HSE06 on r2SCAN geometries predicts that a Zn atom (bonded to 4 O; 2.95 Å from the defect) at interstitial H (charge -1; as H on metal; nearest metals In at 1.9 Å, In at 2.0 Å, In at 2.2 Å, Zn at 2.9 Å and Ga at 3.2 Å) in a-InGaZnO (In:Ga:Zn = 2:2:1) (remark: such values missed their lab check; a learned potential made the glass; usually not the lowest form at this charge) has a quadrupole coupling C_Q of ⁶⁷Zn of -14.9 MHz. scalar-relativistic MP2 gives an isolated neutral Ag–Hg atom pair (energies in the center-of-mass system, classical scattering by the repulsive branch of the lowest state identified) (remark: not checked against measurements; less sure, as one determinant describes the pair poorly) a momentum-transfer cross section (at 300 eV) of 3.76 Å².